At the DFT (r2SCAN) level, Zr3PdZn2 in P4/mmm shows a zirconium 4d occupation number per atom of 3.3, a centre of gravity of the occupied Zr 4d states with respect to the Fermi energy of -2.00 eV, a palladium 4d occupation number per atom of 9.2, a centre of gravity of the occupied Pd 4d states with respect to the Fermi energy of -3.85 eV, a zinc 3d occupation number per atom of 9.9 and a centre of gravity of the occupied Zn 3d states with respect to the Fermi energy of -7.41 eV.